Calculated properties

[r²SCAN linear response, Monte Carlo] OsNiO4 (space group P2/c, monoclinic), transition: Curie: Curie temperature by linear response = 541 K
[the spins' linear response (PBE+U, then classical Monte Carlo)] Eu2NBr (space group P6_3/mmc, hexagonal), transition: Curie: Curie temperature by linear response = 85 K